With WC, we obtain for CdCaBaSb2(100) surface (space group Cmc2_1) (4.7 Å film) an ionization potential of 3.74 eV.